Crystal  Space group  Method  Result
In4HgP4S  I-4  r2SCAN  mean atomic volume 25.8 A^3/atom
Bi3PbIn4  I4/mcm  r2SCAN  calculated density 9.02 g/cc; energy relative to competing phases 96 meV/atom; cohesion energy 2.38 eV/atom; N(EF) 0.41 per eV per atom